Formula  Space group  Case  Theory  Remark  Result
amorphous InGaZnO4  -  O atom (bonded to 2 Ga and 1 Zn; to 1 In, 1 Ga and 1 Zn without the defect; 2.12 Å from the defect) at an O vacancy holding one H (charge -1; as H on metal; the missing O was bonded to 1 In, 2 Ga and 1 Zn; nearest metals Zn at 1.9 Å, Ga at 1.9 Å, In at 2.5 Å, Ga at 2.9 Å and Ga at 3.1 Å)  r2SCAN  not checked against measurements; a learned potential made the glass; it may ionize in a larger cell; metals trap two of the electrons, and in HSE06 such forms are almost never as stable as charge +1; includes a lasting rearrangement of the glass; without the cell's charged background, about 0.2 eV higher per unit of positive charge; with the core hole its sign may differ  ΔEB(O 1s, initial state) with respect to the pristine-film O average -0.20 eV; O 1s BE shift (initial state only, same atom, defective minus pristine) 0.07 eV
Ni at the (114)[1-10] Σ9 STGB of fcc Rh  -  with 0.82 solute atoms per square nanometre  PBEsol  the same calculation in r2SCAN missed its lab check  E_seg at the most stable site (reference: most stable site in bulk Rh, negative = bound) -0.26 eV
reaction MoCl4(g) + 8 SiH2I2(g) → MoSi2(s) + 4 SiI4(g) + 2 SiCl2(g) + 8 H2(g), per MoCl4 consumed  -  -  rev-vdW-DF2  this method missed its lab check, putting depositions too far uphill  reaction energy (electronic) -1.72 eV; free energy change of the reaction at 200 °C, 1 bar of each gas -3.98 eV; free energy change of the reaction at 300 °C, 1 bar of each gas -4.39 eV; free energy change of the reaction at 400 °C, 1 bar of each gas -4.81 eV
surface reaction of adsorbed H2O with adsorbed Cl, giving adsorbed HCl and OH, on the Al-terminated (110) face of D0₂₃-type ZrAl3  -  -  rev-vdW-DF2  this method missed its lab check  ΔE‡ from the separately adsorbed reactants 0.74 eV
HfO2 on (001) silicon  -  O vacancy (charge +2; 5.3 Å into the amorphous HfO2 from the interface; nearest its centre are O at 0.4 Å, Hf at 2.1 Å and Hf at 2.1 Å) in a stack  PBEsol on HSE06 geometries  atoms' shifts narrowly missed their lab check; one small model of the interface; includes a wider rearrangement of the stack; atoms move off their sites; the defect has rebonded away from its first site  defect-induced O 1s core-level binding energy shift (initial-state approximation, single atom at 3.5 Å from the defect centre, lower-valued of 2 groups there) 0.38 eV; initial-state O 1s core-electron binding energy shift (ΔCEBE) induced by the defect on one atom lying 3.5 Å from its centre, the higher in value of 2 classes at that radius 0.61 eV; change in initial-state Hf 4f binding energy caused by the defect at one atom 3.6 Å from its centre 0.70 eV; change in initial-state O 1s binding energy caused by the defect at one atom 3.6 Å from its centre 0.53 eV
Ti/Ni(100) (single adatom)  -  -  transition-state theory on RPBE  the same calculation in r2SCAN+rVV10 missed its lab check on barriers  single-path hopping rate in the most favorable direction at 25 °C 160 s⁻¹; single-path hopping rate in the most favorable direction at 100 °C 19000 s⁻¹; single-path hopping rate in the most favorable direction at 250 °C 4.2e+06 s⁻¹; single-path hopping rate in the most favorable direction at 400 °C 8.4e+07 s⁻¹
CH2CCH2–H bond-breaking step CH2CHCH2* → CH2CCH2* + H* on Ni-terminated δ-Ni2Si(100) (b < a < c) with 1.9 Cl nm⁻² preadsorbed  -  surface cell area 1.05 nm²  harmonic transition-state theory on RPBE//rev-vdW-DF2  -  base-10 logarithm of the forward reaction rate constant in s⁻¹ at 200 °C -0.3; base-10 logarithm of the forward reaction rate constant in s⁻¹ at 300 °C 2.0; base-10 logarithm of the forward reaction rate constant in s⁻¹ at 400 °C 3.6
solution-phase oxidation of the Ge-Ge linkage of Ge(GeH3)2(OH)-GeH3 (a molecular cluster representing germanium) by CH3C(O)OOH together with HF in water  -  stepwise oxidation by 1 molar preassociated etchant with 3 added explicit waters  PBE0-D3(BJ)/SMD//B3LYP-D4  this method missed its lab check; the change with temperature is unreliable; ωB97M-V's barriers for Ge and SiGe are far above those from measured etch rates  log10 of the per-bond transition state theory rate in s⁻¹ at 80 °C with 1 M preformed etchant complex -1.8
4H-SiC  P63mc  B on Si's site next to Mg on Si's site, 4H polytype, charge 0, spin 3/2, on the quasi-cubic site of Si and the quasi-cubic site of Si, about C1 symmetry, nucleus: Si with 4 C at 1.88 to 1.90 Å, 1.88 Å from the atom with the most spin  PBEsol on HSE06 geometries  the ground state is unsure; the isotropic part lacks core polarization  isotropic hyperfine constant a(²⁹Si) 8.35 MHz; silicon-29 dipolar hyperfine coupling constant (A∥ − A_iso)/2 -0.52 MHz
α-cristobalite SiO2(101) with 4.9 single silanols per nm²  -  Sb atom (in C6H18SbSi2Sn; bonded to 2 Si and Sn) of the adsorbed product of the step O-SnCl* + Sb(SiMe3)3 → O-Sn(Sb(SiMe3)2)* + SiMe3Cl (earlier: SnCl2 binds at O-H and loses Cl as HCl), coverage 0.61 per nm²  HSE06 ΔSCF on r2SCAN+rVV10 geometries  not checked against measurements; the product may have lower forms  core-level Sb 3d5/2 binding-energy shift (relative to Sb bonded to 3 Si in gaseous Sb(SiMe3)3) -0.35 eV
HfSiO4  I41/amd  N on O's site next to P on Si's site, charge 0  r2SCAN  such values missed their lab check  ΔEB(O 1s) w.r.t. perfect bulk (initial-state approx., 1 atom, 1.9 Å from defect center) 0.55 eV; O 1s core-electron binding energy shift ΔCEBE referenced to defect-free bulk (initial-state model, mean of 2 atoms at a distance of 2.1 Å from the defect centre) 0.64 eV; O 1s core-electron binding energy shift ΔCEBE referenced to defect-free bulk (initial-state model, mean of 2 atoms at a distance of 3.0 Å from the defect centre) -0.06 eV; O 1s core-electron binding energy shift ΔCEBE referenced to defect-free bulk (initial-state model, mean of 2 atoms at a distance of 3.1 Å from the defect centre) -0.10 eV; ΔEB(O 1s) w.r.t. perfect bulk (initial-state approx., 1 atom, 3.2 Å from defect center) -0.06 eV; ΔEB(O 1s) w.r.t. perfect bulk (initial-state approx., 1 atom, 3.4 Å from defect center) 0.02 eV
[GeOF2]²⁻ dianion in the aqueous phase  -  trigonal-pyramidal coordination, total spin 0  B3LYP-D4/C-PCM with no outer waters  -  maximum harmonic frequency ω_max 689 cm⁻¹
thermal ALD of NiAl on Al/Ni-terminated NiAl(110) from NiCp(NO), then AlH3(N(CH3)3)  -  doses: 10 Pa for 2 s then 100 Pa for 10 s, with 5 s purges  a mean-field microkinetic model on optB88-vdW//rev-vdW-DF2 (worse than guessing on published processes)  this model missed its lab check; the model has no sink for the precursor's carbon, so any that stays limits growth; saturation is unsure, as dense layers rebuild the surface; the cycles deposit an excess of the co-reactant's metal, with solid Al2O3 favoured; the co-reactant alone keeps depositing its own metal; not yet steady  net per-cycle Al growth at 300 °C 1.2e+07 atoms/nm²; net per-cycle Ni growth at 300 °C 0.043 atoms/nm²
In-Ga-Zn oxide (amorphous, 5:1:6 metal atomic ratio)  -  In atom (bonded to 6 O at 2.07 to 2.31 Å), non-defective cell, melt-quench realization 6  r2SCAN with semicore states  such values missed their lab check, which had only other elements; a learned potential made the glass  C_Q (e²qQ/h) of ¹¹⁵In -208 MHz
Si2H6 adsorbed on Ru/Si-terminated CsCl-type RuSi(110) precovered with 3.1 PF3 per nm²  -  surface cell area 0.97 nm²  RPBE//rev-vdW-DF2  the same calculation in rev-vdW-DF2 missed its lab check on clean surfaces; an adsorbate has partly split; it may split as it lands  adsorption energy E_ads (negative = bound) -0.58 eV; ΔE_ads relative to the clean surface (positive = weaker adsorption) 1.19 eV
Zn4SeS3  P-43m  Bi on S's site, an ordered alloy  HSE06  not checked against measurements  emission FWHM at 300 K for hole capture in charge state -1 0.37 eV
monoclinic ZrO2  -  Ba_{Zr} center, charge -1, spin 1/2, about C1 symmetry, nucleus: O with 3 Zr at 2.06 to 2.14 Å, 2.7 Å from the atom with the most spin  r2SCAN on HSE06 geometries  this charge is never the stable one; in a test radical the isotropic part was over 25% off the all-electron value  isotropic ¹⁷O hyperfine constant A_iso -6.48 MHz; anisotropic ¹⁷O hyperfine coupling constant b (A∥ = a + 2b) -4.43 MHz
thermal ALD of Cu on Cu(111) from Cu(acac)2, then CH3CH2OH  -  doses: 10 Pa for 2 s then 100 Pa for 10 s, with 5 s purges, acac: acetylacetonate  a mean-field microkinetic model on rev-vdW-DF2 (worse than guessing on published processes)  this model missed its lab check; the precursor already loosens a ligand as it lands; the model has no sink for the precursor's carbon, so any that stays limits growth; no growth of Cu, with solid C favoured; that may be false, as this functional puts deposition too far uphill; a gap in growth may be false, as a full layer can jam in the model  net per-cycle Cu growth at 200 °C 0.00 atoms/nm²; net per-cycle Cu growth at 300 °C 0.00 atoms/nm²
In-Ga-Zn oxide (amorphous, 10:1:1 metal atomic ratio)  -  O atom (bonded to 2 In and 1 Ga; 3.10 Å from the defect) at interstitial H (charge -1; as H on metal; nearest metals In at 1.8 Å, Ga at 2.3 Å, In at 2.9 Å, In at 2.9 Å and In at 3.7 Å)  r2SCAN  such values missed their lab check; a learned potential made the glass; usually not the lowest form at this charge  ¹⁷O quadrupolar coupling constant C_Q 5.19 MHz; asymmetry parameter η of the electric field gradient tensor 0.21
nitrided SiO2 on 4H-SiC(11-20)  -  C atom (bonded to 1 H at 1.11 Å and 3 Si at 1.94 to 1.99 Å; bonded to the added H; 6.9 Å into the 4H-SiC from the other interface) at interstitial H (charge +1; 7.3 Å into the 4H-SiC from the interface) in a stack  PBEsol ΔSCF on HSE06 geometries  atoms' shifts narrowly missed their lab check; one small model of the interface  ΔBE (C 1s, same atom, with defect minus without) 1.51 eV; C 1s chemical shift due to initial-state effects, relative to the same atom in the defect-free system 1.53 eV; core-hole screening contribution to the C 1s shift with respect to the same atom in the absence of the defect -0.02 eV
C  Fd-3m, no. 227  nearest-neighbor S_{C}–S_{C} pair, charge 0, C2h but nearly D3d symmetry  r2SCAN  -  d(S–S) at the defect 1.628 angstrom; total spin magnetic moment 0 μ_B
reaction Ni(cyclo[CCHCHCHCH])(NO)* → Ni(NO)* + cyclo[CCHCHCHCH]* on Ni/Si-terminated NiSi(010) (axes b < a < c)  -  -  RPBE//rev-vdW-DF2  this method puts whole depositions too far uphill; an adsorbate's ring lies on the surface, and has nearly left its metal  reaction energy for separately adsorbed reactants and products -0.23 eV
ZB InP  -  P_{In} center, charge +1, spin 1/2, about C3v symmetry, nucleus: In with 4 P at 2.55 to 2.57 Å, 2.57 Å from the atom with the most spin, mean of 3 alike  DD-PBE0 on HSE06 geometries  its structure isn't quite that of the measured centre; rough, as it's sensitive to the k-mesh; the isotropic part lacks core polarization  isotropic hyperfine coupling constant a_iso for ¹¹⁵In 5.88 MHz; ¹¹⁵In dipolar hyperfine coupling T (A∥ = A_iso + 2T) 5.08 MHz
reaction TiCpCl3* → TiCl3* + (Cp)* on Si-terminated C54-TiSi2(111) precovered with 3.3 (Cp) per nm²  -  surface cell area 1.82 nm²  rev-vdW-DF2  this method missed its lab check on clean surfaces' barriers; only an estimate, as no saddle converged; the clean surface's cell may differ in width  transition-state energy relative to that on the clean surface, both referenced to the gas phase 1.64 eV
the reaction Ru(CO)5* → Ru(CO)4* + CO* on Al-terminated RuAl(100) precovered with 6.2 CH3 per nm²  -  1.61 nm² cell  harmonic transition-state theory on optB88-vdW//rev-vdW-DF2  the same calculation in rev-vdW-DF2 missed its lab check on clean surfaces' barriers; may be too fast, as any rise to the separated fragments isn't counted  base-10 logarithm of the forward reaction rate constant in s⁻¹ at 200 °C 1.7; base-10 logarithm of the forward reaction rate constant in s⁻¹ at 300 °C 3.7; base-10 logarithm of the forward reaction rate constant in s⁻¹ at 400 °C 5.0; decadic logarithm of the reactive sticking coefficient at 300 °C in the absence of blocking by the layer -9.8
V_O–N complex near the Al2O3/4H-SiC(0001) interface  -  0.8 Å deep in amorphous Al2O3 measured from interface 1, Al2O3 on the (0001) Si face of 4H-SiC  TASK  one site in one model; shallow levels aren't counted; includes a wider rearrangement of the stack  q(EF = E_VBM), 4H-SiC 0.00 e; stable charge state at the CBM of 4H-SiC -1 e
AlP  F-43m, no. 216  interstitial F at the core of the 30° Shockley partial dislocation with Al core atoms, Burgers vector 1/6⟨112⟩, line along ⟨110⟩, glide plane (111), core structure: glide set, with its core atoms paired along the line, one defect per 15.5 Å of line  HSE06 on r2SCAN geometries  the same calculation in r2SCAN missed its lab check in Si; includes the potential of a charged line, which depends on the cell  binding energy to the dislocation (positive = attractive) at a Fermi level 1.21 eV above the VBM 0.19 eV; binding energy to the dislocation (positive = attractive) at a Fermi level 2.28 eV above the VBM 0.19 eV
Zn-Hf co-doped wurtzite AlN with 16.7% Zn and 16.7% Hf on the cation sites  -  -1% biaxially strained (0001) film, disorder represented by a single Al32Zn8Hf8N48 SQS, concerted polarization flip through the flat-layered hexagonal structure  r2SCAN+rVV10  -  transition-state volume per cation 20.51 Å^3; axial ratio c/a at the transition state 1.471; theoretical electronic band gap (at the transition state) 1.46 eV
single He atom on free-standing single-layer 1H-MoSe2 with a monovacancy in the upper Se plane  -  -  rev-vdW-DF2 on r2SCAN+rVV10 geometries  r2SCAN+rVV10 missed its lab check on the few such cases measured  ΔE_ads for physisorption on the top side, negative when bound -0.025 eV
Ru  P63/mmc, no. 194  Ar_{i} center, lowest-energy site, Ar coordinated by 4 Ru, relative to Ar gas  RPBE on rescaled r2SCAN geometries  not checked against measurements; the small cell strains the interstitial, raising its energy  energy of solution ΔE_sol (ZPE not included) 14.04 eV; E_sol incl. r2SCAN ZPE 14.12 eV
In-Ga-O in the amorphous phase (In:Ga at. ratio 1:5)  -  O atom (bonded to 1 In and 2 Ga; 3.68 Å from the defect) at interstitial H (charge -1; as H on metal; nearest metals Ga at 1.6 Å, Ga at 1.7 Å, Ga at 2.7 Å, Ga at 3.1 Å and Ga at 3.1 Å)  LAK on r2SCAN geometries  such values missed their lab check; a learned potential made the glass; usually not the lowest form at this charge  ¹⁷O quadrupolar coupling constant C_Q 5.33 MHz
SiH3(NiPr2) adsorbed on hydroxylated wurtzite ZnO(0001), with 5.6 bridging OH per nm²  -  coverage 0.92 per nm², intact  HSE06-D3//r2SCAN+rVV10  not checked against measurements; the slab has an unscreened polarization field; at best metastable, as a reacted form is lower in r2SCAN+rVV10; a bond of the surface opens  adsorption energy (negative if bound) -1.65 eV